Calculations on the reaction of HF with SiF3–NHCH3 (model compound for SiCN) that cleaves the Si–N linkage in aqueous solution (3 extra explicit H2O, [etchant] = 1 M, associative pathway) with DLPNO-CCSD(T)/CBS//B3LYP-D4 plus ωB97M-V/SMD solvation (remark: this method missed its lab check; the change with temperature is unreliable; ωB97M-V's Si-N barriers are far below those from measured etch rates) yield a log₁₀(k_TST/s⁻¹) per bond (80 °C, [etchant] = 1 M) of 0.4.